Calculated properties

- NaGdO₂ in No. 166: HSE06 calculated band-gap energy 5.6 eV
- SbS in P21/c: r2SCAN+rVV10 V/N 29 Å³ per atom
- TiO2 in Fd-3m: r2SCAN density ρ 3.63 g/cm^3, cohesive energy 6.58 eV atom⁻¹ [experiment: TiO2 (phase not stated): density = 4.1 g/cm³; TiO2 (rutile, P42/mnm): cohesive energy = 6.6 eV per atom]
- MnNi8Zn3N3 in P4/mmm, compare: mixture: BEEF-vdW energy of formation ΔE_f at the BEEF-vdW level -0.112 eV atom⁻¹, formation energy uncertainty from the BEEF-vdW ensemble 0.085 eV atom⁻¹, ensemble error estimate for the energy with respect to the mixture of competing phases 13 meV atom⁻¹, fraction of the ensemble in which it is lower in energy than the mixture of competing phases 6 %
- Mn3SnSb in C2/m: r2SCAN highest magnetic moment on any atom 3.70 μB, volume magnetization μ_0M 0.00 T, magnitude of the spin polarisation P at the Fermi energy 0.00 %, min(E_non-FM) − E_FM -16 meV per magnetic atom
- LaRu in No. 63: r2SCAN density ρ 7.67 g/cm^3, decomposition energy (negative if stable) 97 meV atom⁻¹, cohesive energy 5.26 eV atom⁻¹, total DOS at the Fermi energy 0.77 per eV per atom
- L12 TaCo₃, double counting: fixed, kelvin: 600: r2SCAN+DMFT at 600 K with a fixed double counting, paramagnetic band gap of the paramagnetic state from DMFT 0.0 eV, m*/m_DFT from DMFT 1.40
- GaSbTe in No. 55: r2SCAN+D4 V/N 32 Å³ per atom
- BeHfTe in No. 164: r2SCAN+rVV10 net spin moment 0.0 μ_B/atom
- ordered Na₀.₅Li₀.₅Pt₂Al₄ in No. 164: r2SCAN elastic shear modulus 41 GPa, modulus of elasticity in tension 103 GPa
- CsPd₂Rh₂O₈ in No. 63: r2SCAN V/N 18 Å³ per atom
- IrBiSb in P21/c, interstitial H: r2SCAN, against HSE06's band edges formation energy of H_i⁺ at the VBM 1.19 eV
- MgZn₁₀Al₁₈HfO₄₀ in No. 12: r2SCAN density ρ 4.86 g/cm^3, decomposition energy (negative if stable) 43 meV atom⁻¹, cohesive energy 5.72 eV atom⁻¹
- SnSO4 in Pnma: r2SCAN+rVV10 calculated band-gap energy 4.5 eV
- L10 PdAg: r2SCAN+rVV10 bulk modulus B_0 151 GPa
- Co₆Ta₂O₉(TeO₃)₂ in No. 155: r2SCAN+U+rVV10 net spin moment 0.0 μ_B/atom